Calculated properties

Zr2S4Br3Cl (P1) | r²SCAN+D3(BJ) | enthalpy of formation: -1.6 eV atom⁻¹